At the hybrid DFT (HSE06) level, Br_O in hafnium orthosilicate (HfSiO4) [I41/amd] (1-in-24 replacement) shows a calculated largest energy gap near the Fermi level of 2.854 eV, a calculated E_gap (HOMO-LUMO) of 2.428 eV, a M_tot per cell of 1 μ_B and a largest on-site spin moment of 0.247 μ_B. As measured, undoped HfSiO4 (amorphous) has a band gap of 6.0 eV.